Calculated properties

* dissociative electron attachment to gas-phase SiFBrI yielding I⁻ and SiFBr: B2GP-PLYP-D3(BJ)//ωB97X-D3(BJ) (remark: not checked against measurements) minimum energy thermochemically required for the reaction at 0 K -1.54 eV